| Compound | Space group | Functional | Polycrystalline shear modulus in the Voigt-Reuss-Hill approximation [GPa] | Isotropic Young's modulus in the Voigt–Reuss–Hill (VRH) scheme [GPa] | C11 [GPa] | C12 [GPa] | C13 [GPa] |
|---|---|---|---|---|---|---|---|
| defect chalcopyrite mercury thiogallate | I-4 | DFT (PBE) | 21.13 | 53.18 | 53.60 | 24.65 | 29.76 |